Calculated properties

According to hybrid DFT (HSE06), NaAc$_2$FeS$_6$ in Fm-3m has a computed bandgap energy of 0.00 eV.
According to HSE06+D3(BJ), ordered Zn$_{0.25}$Hg$_{0.75}$P$_2$ in C2/m (biaxially strained by +1.5% in the (100) plane, cell otherwise fixed) (remark: doubtful: a control may not isolate what it is meant to, or may not be quite as described) has an average DOS within approximately ±0.4 eV of the Fermi level of 0.129 states/eV per atom.
At the WC level, Rb$_2$ZnHgF$_6$ in Fm-3m shows a conduction-band effective mass of 0.42 m_0.
At the optPBE-vdW level, N (elemental nitrogen) in R-3c (at a pressure of 1 GPa) (remark: doubtful: the pseudopotential, basis or grid may have caused an error) shows a volume of 17.7 Å3/atom.